Computed values

At the r2SCAN+U level, pyrochlore Lu2V2O7 (space group Fd-3m) shows a theoretical band gap once filled with Li of 0.49 eV.